Calculated properties

Within DFT-r2SCAN, Cd₂PbAs₂ (P-3m1) is found to have a computed band gap of 0.06 eV.